Simulation summary

crystal & symmetry & case & functional & remark & result & expt. \\
\hline
Ba2SrCaNb4O12 & I4/mmm & - & MACE-MPA-0 (machine-learned potential) & - & volume 14 Å³/atom & - \\
rhombohedral bismuth selenide & R$\bar{3}$m, #166 & free-standing 2D crystal, 2-layer slab & HSE06@PBE & - & valence band maximum below the vacuum level 5.8 eV & - \\
monoclinic ordered In$_{0.25}$Ga$_{0.75}$As$_{0.75}$Sb$_{0.25}$(010) surface & Cm, #8 & 10.4-Å-thick slab & TPSS & - & computed E$_{g}$ (direct) 0.813 eV & - \\
monoclinic Mn$_{2}$P$_{2}$As$_{3}$Br$_{2}$Cl & Cm, #8 & - & GGA-PBE & - & density of states N(E) averaged over approximately E$_{F}$ ± 0.4 eV 0.226 states/eV per atom; spin polarization near E$_{F}$ 22.25 %; maximum site-projected spin moment 3.907 Bohr magnetons & - \\
chalcopyrite copper gallium sulfide & - & - & GGA-PBE & - & computed E$_{g}$ (direct) 0.580 eV & band gap 2.4 eV (chalcopyrite, 300 K) \\
trigonal ordered Ge$_{0.375}$Si$_{0.625}$ & P3m1, #156 & Ga$_\text{Si}$ defect (site 3 of 5), substituted fraction x = 1/20 & DFT-LDA & - & energy of substitution 0.3 eV & - \\
monoclinic LiGeSiN$_{3}$ & Cm, #8 & - & PET-OMAD-S (machine-learned potential) & - & volume 10 Å³/atom & - \\
tetragonal Ba$_{2}$CaPbGe$_{4}$O$_{12}$ & I4/mmm, #139 & - & r2SCAN meta-GGA & doubtful: it includes the strain energy of another functional's geometry & E$_{f}$ -2.2 eV/atom & - \\
monoclinic ordered Cd$_{0.6}$Zn$_{0.4}$S(010) surface & Cm, #8 & 6.0-Å-thick slab & HSEsol & - & computed E$_{g}$ (direct) 2.881 eV & - \\
rhombohedral copper aluminum ditelluride & R$\bar{3}$m, #166 & neutral Al$_\text{Te}$ defect, 28-atom supercell & GGA-PBEsol & - & average displacement of first-nearest-neighbor atoms away from the defect site 0.056 Å; maximum host-atom displacement 0.071 Å & - \\
niobium & - & (001) slab, about 10 Å thick, with tantalum in place of the outermost niobium & GGA-PBEsol & - & electron work function 3.8 eV & - \\
AlN & Fm-3m & (001) surface, 16.2 Å film & HSE06+D3(BJ) & - & computed electronic band gap 4.3 eV & bulk AlN (P63mc): band gap 6.1 eV (direct) \\
cubic Ti$_{3}$Zn$_{3}$N & Fd$\bar{3}$m, #227 & - & r2SCAN meta-GGA & - & density of states N(E) averaged over approximately E$_{F}$ ± 0.4 eV 0.663 states/eV per atom & - \\
α-germanium & - & - & GGA-PBEsol & - & density of states N(E) averaged over approximately E$_{F}$ ± 0.4 eV 0.040 states/eV per atom; VRH shear modulus G 48.41 GPa; Hill-averaged Young's modulus 117.4 GPa; elastic constant C$_{11}$ 116.2 GPa; elastic constant C$_{12}$ 44.02 GPa; elastic constant C$_{44}$ 58.91 GPa & shear modulus 54.8 GPa, Young's modulus 131.9 GPa (298 K), C11 129 GPa (cubic, single crystal, 298 K), C12 48.2 GPa (diamond, 298 K), C44 67 GPa (single crystal, 293 K, ultrasonic) \\
rhombohedral ordered Mg$_{0.5}$Zn$_{0.5}$GeO$_{3}$ & R3, #146 & neutral Mg$_\text{Ge}$ defect (site 2 of 2), relative to the pure elements, supercell of 40 atoms & MACE-MPA-0 (machine-learned potential) & - & formation enthalpy 1.0 eV & - \\
Ge2SiN4 & P21/m & Al substituting for Ge (site 2 of 2), 1 in 8 & GGA-PBEsol & - & energy of substitution -1.0 eV & - \\
monoclinic Sc$_{2}$AlIn$_{3}$N$_{6}$ & P2/m, #10 & - & TPSS & doubtful: it includes the strain energy of another functional's geometry & enthalpy of mixing ΔH$_{mix}$ from the P2/m end members ScInN$_{2}$ and AlInN$_{2}$ 18.51 meV/atom & - \\
triclinic GaAl$_{2}$P$_{2}$As & P1, #1 & neutral Ga$_\text{Al}$ defect (site 2 of 4), relative to the pure elements, supercell of 24 atoms & MACE-MPA-0 (machine-learned potential) & - & formation enthalpy 0.3 eV & - \\
WSi2 & - & (0001) film, about 9 Å thick, with Sn for the outermost Si & GGA-PBE & - & average distance from each atom to its closest neighbor 2.519 Å; thickness between the outermost atoms 7.679 Å; nearest-neighbour distance from a substitution site to the rest of the slab 2.762 Å & - \\
rhombohedral IGZO & R3m, #160 & neutral V$_\text{O}$ defect (next to 3 In and 1 Zn), relative to the pure elements, supercell of 28 atoms & GGA-PBE & doubtful: it includes the strain energy of another functional's geometry & formation enthalpy 3.7 eV & - \\
In2Ga2Al2Sb5As & Pm & - & GGA-PBE & doubtful: it includes the strain energy of another functional's geometry & E$_{f}$ -0.1 eV/atom & - \\
monoclinic TaMoS$_{4}$ & Pm, #6 & free-standing 2D crystal, 2-layer slab & DFT-LDA & - & electron work function 6.2 eV & - \\
trigonal VSn$_{3}$S$_{8}$ & P$\bar{3}$m1, #164 & - & PBE+D3(BJ) & - & total magnetic moment per atom 0.1 μB per atom & - \\
ZrO2 & Pca21 & neutral Zr vacancy, 24-atom cell & optB88-vdW & doubtful: the moment doesn't fit the electron count, so bands are partly filled on this k-mesh & cell spin magnetic moment 2.995 Bohr magnetons; maximum site-projected spin moment 0.729 Bohr magnetons & - \\
trigonal ordered In$_{0.5}$Ga$_{0.5}$Sb & P3m1, #156 & - & PBEsol+D3 & doubtful & VRH shear modulus G 21.94 GPa; Hill-averaged Young's modulus 57.32 GPa; elastic constant C$_{11}$ 77.69 GPa; elastic constant C$_{12}$ 40.73 GPa; elastic constant C$_{13}$ 25.62 GPa; elastic constant C$_{33}$ 105.5 GPa & - \\
monoclinic NbSnS$_{4}$ & P2/m, #10 & free-standing 2D crystal, 2-layer slab & DFT-LDA & - & electron work function 6.0 eV & - \\
LiF & Fm-3m & (001) surface, 13.7 Å film & HSE06+D3(BJ) & - & computed electronic band gap 8.5 eV & bulk LiF (Fm-3m): band gap 13.6 eV (direct, at zone centre) \\
Al2PAs & R-3m & (11-20) surface, 9.1 Å film & r2SCAN meta-GGA & - & electron work function 4.8 eV & - \\
GaInAsBi & P3m1 & (11-20) surface, 8.7 Å film & GGA-PBEsol & - & valence band maximum below the vacuum level 4.5 eV & - \\
trigonal Zr$_{3}$CN$_{2}$(10$\bar{1}$0) surface & P$\bar{3}$m1, #164 & 5.6-Å-thick slab & GGA-PBEsol & - & average distance from each atom to its closest neighbor 2.080 Å; extent of the slab's atomic coordinates along the surface normal 4.232 Å; shortest interatomic contact 2.032 Å & - \\
tetragonal ordered AlP$_{0.8}$As$_{0.2}$(100) surface & I$\bar{4}$, #82 & 8.8-Å-thick slab & revPBE & - & valence band maximum below the vacuum level 5.2 eV & - \\
trigonal Hf$_{2}$MoSiC$_{4}$ & P3m1, #156 & B$_\text{C}$ defect (next to 1 Hf and 3 Mo), substituted fraction x = 1/16 & PET-MAD-S 1.6 (machine-learned potential) & - & energy of substitution 0.7 eV & - \\